With r2SCAN+rVV10//rev-vdW-DF2, we obtain for SiH$_{3}$N(CH$_{3}$)$_{2}$* dissociation into SiH$_{2}$N(CH$_{3}$)$_{2}$* and H* on Si-terminated NbSi$_{2}$(10-12) with 6.5 preadsorbed Br atoms per nm² (1.53 nm² cell) (remark: the same calculation in rev-vdW-DF2 missed its lab check on clean surfaces' barriers; the surface itself rearranges; the layer rearranges into a higher form than its reference, and a lower one may exist; getting through the layer probably has a higher barrier; it binds differently on the clean surface) an energy of the transition state less that on the clean surface, both relative to the gas of 1.89 eV. With r2SCAN+rVV10//rev-vdW-DF2, we obtain for the reaction AlH3(N(CH3)3)* → AlH3* + N(CH3)3* on Al-terminated RuAl(100) precovered with 2.5 (EtCp) per nm² (1.61 nm² cell) (remark: the same calculation in rev-vdW-DF2 missed its lab check on clean surfaces' barriers; the barrier may be too high, as the path starts above the reactants' lowest state; the layer rearranges into a higher form than its reference, and a lower one may exist; the search may have missed a lower arrangement of the layer; only an estimate, as no saddle converged; the clean surface's cell may differ in width) an energy of the transition state less that on the clean surface, both relative to the gas of 0.26 eV. Calculations on the elementary step (CH$_{3}$)$_{3}$CNH$_{2}$(ad) → (CH$_{3}$)$_{3}$CNH(ad) + H(ad) on acac-modified Mo(110) (ligand density 2.3 nm⁻²) (1.75 nm² cell, acac: acetylacetonate) with RPBE//rev-vdW-DF2 (remark: the layer has a lower arrangement that the search missed; the barrier may be too high, as the path starts above the reactants' lowest state; the clean surface's cell may differ in width) yield an energy of the transition state less that on the clean surface, both relative to the gas of 1.54 eV. Calculations on the reaction Ni(EtCp)2* → Ni(EtCp)* + (EtCp)* on Ni/Si-terminated NiSi(111) precovered with 2.6 Si per nm² (1.54 nm² cell) with r2SCAN+rVV10//rev-vdW-DF2 (remark: the same calculation in rev-vdW-DF2 missed its lab check on clean surfaces' barriers; DFT didn't follow the whole path; the clean surface's value is doubtful) yield an energy of the transition state less that on the clean surface, both relative to the gas of 1.14 eV. With RPBE//rev-vdW-DF2, we obtain for SiH$_{3}$Cl* → SiH$_{3}$* + Cl* on O-precovered, Si-terminated tetragonal WSi$_{2}$(112) (12.9 O/nm²) (1.24 nm² cell) (remark: the surface itself rearranges; may include a further rebuilding of the surface; it binds differently on the clean surface) an energy of the transition state less that on the clean surface, both relative to the gas of 1.51 eV. Calculations on the reaction Ir(MeCp)(cod)* → Ir(cod)* + (MeCp)* on Ir(211) precovered with 7.7 O per nm² (1.82 nm² cell, cod: 1,5-cyclooctadiene) with optB88-vdW//rev-vdW-DF2 (remark: the same calculation in rev-vdW-DF2 missed its lab check on clean surfaces' barriers; it binds differently on the clean surface) yield an energy of the transition state less that on the clean surface, both relative to the gas of 1.77 eV. Calculations on the reaction Ni(CH2CHCH2)(Cp)* → Ni(CH2CHCH)(Cp)* + H* on Ni-terminated δ-Ni2Si(100) (axes b < a < c) precovered with 4.8 I per nm² (1.05 nm² cell) with r2SCAN+rVV10//rev-vdW-DF2 (remark: the same calculation in rev-vdW-DF2 missed its lab check on clean surfaces' barriers; the barrier may be too high, as the path starts above the reactants' lowest state; the layer rearranges into a higher form than its reference, and a lower one may exist; it binds differently on the clean surface) yield an energy of the transition state less that on the clean surface, both relative to the gas of 3.37 eV. Calculations on the reaction AlH(CH3)2* → AlH(CH3)* + CH3* on Al/Ni-terminated NiAl(110) precovered with 1.2 iPr-dad per nm² (1.64 nm² cell, iPr-dad: 1,4-diisopropyl-1,4-diazabutadiene) with optB88-vdW//rev-vdW-DF2 (remark: the same calculation in rev-vdW-DF2 missed its lab check on clean surfaces' barriers; the clean surface's cell may differ in width) yield an energy of the transition state less that on the clean surface, both relative to the gas of 0.03 eV. Calculations on the reaction TiCpCl3* → Ti(cyclo[CCHCHCHCH])Cl3* + H* on Al-terminated γ-TiAl(110) precovered with 17.5 Al per nm² (1.37 nm² cell) with optB88-vdW//rev-vdW-DF2 (remark: the same calculation in rev-vdW-DF2 missed its lab check on clean surfaces' barriers; the barrier may be too low, as DFT didn't follow the whole path; the saddle is mainly another motion than the bond's breaking; it binds differently on the clean surface) yield an energy of the transition state less that on the clean surface, both relative to the gas of -0.25 eV. Calculations on the reaction CuI* + H* → Cu* + HI* on Al-terminated θ-CuAl2(001) precovered with 19.2 H per nm² (1.46 nm² cell) with optB88-vdW//rev-vdW-DF2 (remark: the same calculation in rev-vdW-DF2 missed its lab check on clean surfaces' barriers; the layer rearranges into a higher form than its reference, and a lower one may exist; the path's real top is probably higher; only an estimate, as no saddle converged; the clean surface's value is doubtful) yield an energy of the transition state less that on the clean surface, both relative to the gas of -0.17 eV. Calculations on CH$_{2}$C* dissociation into CHC* and H* on Al-terminated Al$_{3}$Ti(110) with 10.7 preadsorbed C atoms per nm² (1.4 nm² cell) with optB88-vdW//rev-vdW-DF2 (remark: the same calculation in rev-vdW-DF2 missed its lab check on clean surfaces' barriers; the layer has a lower arrangement that the search missed; the surface itself rearranges; counts from the reactant's rearranged layer; may include a further rebuilding of the surface) yield an energy of the transition state less that on the clean surface, both relative to the gas of -1.28 eV. With RPBE//rev-vdW-DF2, we obtain for Co(CH$_{2}$CHCH$_{2}$)(CO)$_{3}$* dissociation into Co(CH$_{2}$CHCH)(CO)$_{3}$* and H* on Si-terminated CoSi$_{2}$(111) with 6.1 preadsorbed Co atoms per nm² (1.49 nm² cell) (remark: it binds differently on the clean surface; further bonds break past the saddle) an energy of the transition state less that on the clean surface, both relative to the gas of -0.69 eV.